{"formula": "Bi at the Σ9 (221)[1-10] symmetric tilt grain boundary in fcc Al", "case": "substituting for Al 1.8 Å from the boundary plane, one solute atom per 0.96 nm²", "xc": "r²SCAN", "remark": "this method missed its lab check", "dopant or impurity segregation energy, bulk Al substitutional site as zero (negative if trapped) [eV]": -0.72}